First-principles data

Formula  Symmetry  Case  Theory  Result
cubic PdSeS  P213, #198  -  PET-OMAD-S (machine-learned potential)  Debye temperature derived from elastic moduli 217.2 K
trigonal ordered Mg0.5Zn0.5O(11-20) surface  P3m1, #156  8.2 Å film  HSE06@PBE  EA 3.29 eV
tetragonal CoCu2(001) surface  I4/mmm, #139  22.0 Å film  DFT (PBEsol)  D(E) averaged from about 0.2 eV below to about 0.2 eV above E_F 0.840 states/eV per atom; spin polarization near E_F -63.36 %; largest atomic spin magnetic moment 1.678 μB
β-silicon nitride  P63/m, #176  neutral vacant nitrogen site (site 1 of 2), 42-atom cell  DFT (r2SCAN)  total magnetic moment per cell 1 μB; largest atomic spin magnetic moment 0.052 μB